According to rev-vdW-DF2 on r2SCAN+rVV10 geometries, one CH4 molecule in porous organosilicate glass (SiCOH) with two methyl groups to three Si (modelled as Si27C18O45H54) (at one cell's lowest site, centred 2.82 Å from the nearest atom of the undisturbed glass, closest contact H to H 2.53 Å) (remark: not checked against measurements; the glass is a bond-switching model) has an incorporation energy relative to the isolated gas species (negative if bound) of -0.25 eV.
According to r2SCAN+rVV10 with PBEsol's Born charges and ε∞, perovskite SrGeO3 (stress-free, space group Pm-3m, pseudocubic axes a ≤ b ≤ c, single domain at 0 K and fixed strain) (remark: its symmetry isn't settled; the gap is narrow, which makes responses unsure) has a static relative permittivity along the a axis of 20.3, a static relative permittivity along the b axis of 20.3 and a zero-frequency relative permittivity for E ∥ c of 20.2.
At the optB88-vdW//rev-vdW-DF2 level, MoF5* → MoF4* + F* on Mo(110) already carrying 23.2 × 10¹⁴ B adatoms/cm² (A = 1.12 nm²) (remark: the same calculation in rev-vdW-DF2 missed its lab check on clean surfaces' barriers; a ligand has nearly left the adsorbed molecule; the saddle has no imaginary mode on a rigid slab) shows an energy barrier for the surface reaction from the adsorbed initial state of 0.02 eV.
At the r2SCAN meta-GGA level, H trapped at a vacancy of Al in RhAl (Pm-3m) (H next to 2 Rh and 1 Al) (remark: not checked against measurements) shows an Eb of interstitial H to the vacancy (no ZPE, Eb > 0 for attraction) of 0.98 eV and an interstitial H–vacancy binding energy including zero-point energy (positive = attractive) of 0.98 eV.
At the ωB97M-V//ωB97X-D3(BJ) level, the electron-induced loss of a singly charged fluorine cation from gas-phase SiF2ClI leaving neutral SiFClI and 2 free electrons (remark: not checked against measurements) shows a thermochemical threshold Eth(0 K) of 24.05 eV.
At the HSE06 hybrid DFT level, wurtzite-type Al0.67Sc0.33N with lanthanum substituted on 16.7% of the cation sites (σ = 0, monodomain, single SQS configuration, Al24Sc16La8N48) (remark: not checked against measurements) shows a C11 of 213 GPa, a C12 of 124 GPa, a C13 of 116 GPa, a C33 of 198 GPa and a C44 of 74 GPa.
At the r2SCAN meta-GGA level, an extra Cu atom in amorphous Ni50Ta50 (relaxed from the largest voids, mean over sites) (remark: not checked against measurements; a learned potential made the glass; other atoms move most in some hops) shows a saddle-point solution energy of the lowest-barrier hop vs. bulk Cu of 2.30 eV.
According to r2SCAN+rVV10 on rescaled rev-vdW-DF2 geometries, Ga substituting for one Al atom in the first layer of the Al(111) surface (remark: the same calculation in rev-vdW-DF2 missed its lab check on pure metals) has a substitution energy E_sub with GaH3 gas minus 3/2 H2 as the Ga reservoir and solid Al as the Al reservoir of -1.59 eV and a segregation energy E_seg with respect to the same type of site at a depth of 4.7 Å (negative if this site is favoured) of -0.21 eV.
According to r2SCAN meta-GGA, an O atom (bonded to 1 In, 1 Ga and 1 Zn at 1.79 to 2.12 Å) in amorphous In-Ga-Zn oxide (In:Ga:Zn = 1:3:2) (defect-free, quenched sample 5) (remark: such values missed their lab check; a learned potential made the glass) has a nuclear quadrupole coupling constant C_Q of ¹⁷O of 5.71 MHz and an EFG tensor asymmetry of 0.69.
According to HSE06 hybrid DFT, As on Si's site next to interstitial F in diamond cubic Si (Fd-3m) (charge +1, spin 1/2, about Cs symmetry, nucleus: Si with 4 Si at 2.32 to 2.35 Å, 2.32 Å from the atom with the most spin, mean of 2 alike) (remark: this charge is never the stable one; probably depends on the cell's size; the isotropic part lacks core polarization) has a ²⁹Si isotropic hyperfine coupling constant of -36.4 MHz and an axial component b of the ²⁹Si hyperfine tensor (A∥ = a + 2b) of -2.47 MHz.
At the r2SCAN meta-GGA level, an O atom (bonded to 2 In and 2 Zn; 3.83 Å from the defect) at an O vacancy (charge +2; the missing O was bonded to 1 In and 2 Ga; nearest metals Ga at 2.1 Å, In at 2.4 Å, Ga at 2.5 Å, Ga at 3.2 Å and Ga at 3.4 Å) in amorphous In-Ga-Zn-O (In:Ga:Zn = 1:2:1) (remark: such values missed their lab check; a learned potential made the glass) shows a nuclear quadrupole coupling constant C_Q of ¹⁷O of -2.21 MHz and an EFG tensor asymmetry of 0.84.
At the PBEsol (partly with r2SCAN force constants) + T-matrix and Boltzmann transport level, an interstitial Si atom in corundum (Al2O3) (defect charge +4, conc. 1E20 cm-3, temp. 300 K, relaxation-time approx., w/o free-carrier scattering) (remark: the same calculation in r2SCAN missed its lab check on dopants that give free carriers; the defect's scattering is probably a little low) shows a frequency up to which the spectral thermal conductivity integrates to 50% of κ_lat of 3.8 THz and a mean free path below which phonons carry 50% of the heat of 66 nm.
At the r2SCAN on r2SCAN+rVV10 geometries level, an O atom (in C6H15HfO3; bonded to H and Hf; accepting an H bond from O) of the adsorbed product of the step O-Hf(OiPr)3* + H2O → O-Hf(OH)(OiPr)2* + iPrOH (earlier: Hf(OiPr)4 monomer binds at O-H and loses OiPr as iPrOH) on hydroxylated α-cristobalite SiO2(101) (single silanols, 4.9 OH/nm²) (areal coverage of 0.61 per square nanometer) (remark: the product may have lower forms) shows a Bader effective charge of oxygen in the ground state of -1.30 e, a final-state partial charge on O from Bader analysis, including the charge of the core hole of -0.84 e and a ΔN_Bader of the adsorbate (core-hole state minus ground state, overestimates charge transfer) of 0.15.
According to ωB97M-V//ωB97X-D3(BJ), the reaction HCN(g) + e⁻ → CH⁺(g) + N(g) + 2e⁻ (parent molecule: hydrogen cyanide) has a thermochemical threshold Eth(0 K) of 20.32 eV.
According to transition-state theory on HSE06-D3(BJ)//r2SCAN+rVV10, the reaction CH3* + H* → CH4(g) (recombinative desorption) at two neighbouring top atoms (Ga-CH3 and Ga-H) on otherwise H-covered GaN(0001), strained by −1.5% in its plane (H on three top atoms in four, 1.02 nm² cell) (remark: r2SCAN+rVV10 missed its lab check on barriers) has a log10(k/s⁻¹) at 700 °C of -0.4, a log10(k/s⁻¹) at 900 °C of 1.8 and a log10(k/s⁻¹) at 1100 °C of 3.5.
According to binary-encounter-Bethe (BEB) theory on Hartree-Fock orbitals with an ωB97M-V threshold, gaseous C6F5 (name: pentafluorophenyl radical) (remark: not checked against measurements; its ionization threshold is unsure) has a total ionisation cross section σ_ion for 70 eV electrons of 12.1 Å², a total ionisation cross section σ_ion for 100 eV electrons of 12.9 Å², a total ionisation cross section σ_ion for 200 eV electrons of 11.6 Å², a total ionisation cross section σ_ion for 500 eV electrons of 7.54 Å² and a total ionisation cross section σ_ion for 1000 eV electrons of 4.78 Å².